NiO in Fm-3m (spins alternating (001) planes) was studied in DFT (LDA) (remark: doubtful: it includes the strain energy of another functional's geometry), where its relative energy E<sub>rel</sub> (FM-initialized state taken as zero) equals -19.33 meV per Ni atom.
VFeCo6 in P-6m2 was studied in DFT (PBEsol) (remark: doubtful), where its net spin moment equals 1.02 μB/atom.